crystal	symmetry	functional	calculated E_gap [eV]
Sr9H14O2	P-3	hybrid DFT (HSE06)	3.79
Nb3Mo3SnGe	R3, rhombohedral	DFT (r2SCAN)	0.00
Li5NiSi2O8	C2	hybrid DFT (HSE06)	2.62
CeAg2HgCl8	P2/m, monoclinic	hybrid DFT (HSE06)	1.95
K2LiInP2	Cmce, orthorhombic	DFT (r2SCAN)	1.60
AgPbUS4	Imma	hybrid DFT (HSE06)	1.18
Na2LiInP2	Ibam, orthorhombic	hybrid DFT (HSE06)	1.79
Na2TiF5	P2_1/c, monoclinic	r2SCAN+U	2.10
Tl2CeMgSe4	P2/m	hybrid DFT (HSE06)	0.94
C16H16N2O	P-1, triclinic	r2SCAN+rVV10	2.26
CaLa7Mn8O24	Pm-3m, cubic	r2SCAN+U	0.00
U2TiS5	Pnma, orthorhombic	hybrid DFT (HSE06)	0.21
SrScBS4	P2_1/m, monoclinic	hybrid DFT (HSE06)	2.24
Y4GeTe3	Cmmm, orthorhombic	hybrid DFT (HSE06)	0.00
double perovskite Y2CoMnO6	-	hybrid DFT (HSE06)	2.60
Ba2Ir2As2N	P-1, triclinic	DFT (r2SCAN)	0.00